Compound  Space group  System  Theory  Result
rutile-type O₂Ru  -  dilute F-on-O substitution  DFT (r2SCAN)  E_sol at the solubility limit 0.02 eV; relaxation volume ΔV_rel 2.5 Å³ per solute atom
K2CoCl4  P21/c  (100) surface, ending in K over Cl  r²SCAN+U+rVV10  displacement of surface potassium atoms away from the middle of the slab -0.70 angstrom